DFT results

compound & symmetry & case & functional & remark & result \\
\hline
diamond-cubic germanium & - & interstitial Sn (Sn_i) diffusion, q=0 & r²SCAN & The lowest form's or the saddle's largest moves, in the smaller cell and then in HSE06, add up to over 0.8 Å, so HSE06's value is less sure & migration barrier (in all three dimensions) 1.02 eV \\
Mn3GeC & Pm-3m & (110) surface, ending in half a plane of Mn over MnGeC & r²SCAN & - & outer atoms move out from slab middle (Mn) -0.35 Å \\
(10-10) hexagonal intermetallic CeGa2 surface & P6/mmm & terminated by a half layer of Ce over Ga & r²SCAN & - & surface energy 1.35 J/m2 \\
KGeO(PO4) & Pna21 & As on Ge's site, site 4a at 0.25 0.75 0.81 & r2SCAN with HSE06 band edges & further charges may be stable & zero phonon line (hole capture at charge -1) 3.77 eV; relaxation energy (hole capture at charge -1) 1.33 eV; mean phonon energy (hole capture at charge -1) 77 meV; lower bound on the Huang Rhys factor (hole capture at charge -1) 17.2; classical barrier to nonradiative capture (hole capture at charge -1) 1.11 eV; emission peak if radiative (hole capture at charge -1) 2.43 eV \\
rhombohedral gallium monosulfide & R-3m & S vacancy defect & r2SCAN+rVV10 with HSE06 band edges & - & emission width at 300 K (hole capture at charge -1) 0.39 eV \\
Zn3BeO4 & Pmn21 & interstitial O & HSE & - & transition level above valence band (+1/0) 0.60 eV; transition level below conduction band (+1/0) 2.88 eV; transition level above valence band (0/-2) 3.22 eV; transition level below conduction band (0/-2) 0.26 eV \\
monoclinic ZrO2 & P21/c & Al on Zr's site next to F on O's site & HSE & - & net spin moment (charge +1) 1 μB; net spin moment (charge 0) 0 μB \\
monoclinic CuCdGaS3 (copper cadmium gallium sulfide) & Cm & Cd vacancy defect, growth conditions most conducive to defect formation & r2SCAN with HSE06 band edges & further charges may be stable & formation energy with Fermi level at valence band top (charge 0) 0.84 eV; formation energy with Fermi level at valence band top (charge -1) 1.17 eV; formation energy with Fermi level at valence band top (charge -2) 2.02 eV \\
A15 Mo3Ge & - & P in dilute solid solution & r²SCAN & it replaces Ge; with a chemical potential of -0.62 eV for the replaced atom & heat of solution from its element -0.68 eV \\
Cr1.25V3.75Si3 & I4/mcm & random-alloy phase & r²SCAN & - & energy of formation -0.51 eV/atom \\
Bi6WO12 & R-3 & C on O's site, site 18f at 0.04 0.17 0.88 & r2SCAN+rVV10 with HSE06 band edges & further charges may be stable & transition level above valence band (+4/+3) 1.11 eV; transition level below conduction band (+4/+3) 2.22 eV; transition level above valence band (+3/+2) 1.25 eV; transition level below conduction band (+3/+2) 2.08 eV; transition level above valence band (+2/-2) 1.80 eV; transition level below conduction band (+2/-2) 1.52 eV \\
zinc blende ZnTe & - & interstitial Cu (Cu_i) diffusion, q=+1 & HSE & - & migration barrier (in all three dimensions) 0.19 eV \\
monoclinic Pd3Te4 (palladium telluride) & C2/m & (100)-oriented surface, terminated by Pd over Te & r²SCAN & - & tensile surface stress averaged over directions -0.1 N/m \\
triclinic K5Na3Mo4O16 (potassium sodium molybdenum oxide) & P1 & Na vacancy defect, position 1a, x/a = 0.34, y/b = 0.67, z/c = 0.68 & r2SCAN with HSE06 band edges & - & unpaired electrons (charge +1) 0.00; unpaired electrons (charge 0) 1; unpaired electrons (charge -1) 0.00 \\
hexagonal lanthanum sesquioxide & - & N at the O position next to Y at the La position & PBE0 & the host may rearrange around N_O–Y_La(+4); N_O(+4) may not be converged & binding energy (positive if they attract) (N_O(+4) + Y_La(0) → N_O–Y_La(+4)) 0.47 eV \\
cubic BaZn3Sn4O12 (barium zinc tin oxide) & Im-3 & K at the Ba position & r2SCAN with HSE06 band edges & - & transition level above valence band (0/-1) 0.78 eV; transition level below conduction band (0/-1) 2.17 eV \\